DFT results

Formula & System & Theory & Remark & Quadrupole coupling C_Q of ¹¹⁵In [MHz] & Field-gradient asymmetry η \\
\hline
amorphous InGaZnO$_4$ & In atom (with a share of the trapped electrons; neighbours O at 2.19, 2.30, 2.37 and 2.56 Å; nearest metal Zn at 2.87 Å; 2.26 Å from the defect) at an O vacancy holding one H (charge -1; as H on metal; the missing O was bonded to 2 In and 2 Zn; nearest metals Zn at 1.6 Å, Zn at 2.2 Å, In at 2.3 Å, In at 2.6 Å and Zn at 3.1 Å) & HSE06 on r2SCAN geometries & such values missed their lab check, which had only other elements; a learned potential made the glass; it may ionize in a larger cell; metals trap two of the electrons, and in HSE06 such forms are almost never as stable as charge +1; includes a lasting rearrangement of the glass & -274 & 0.35 \\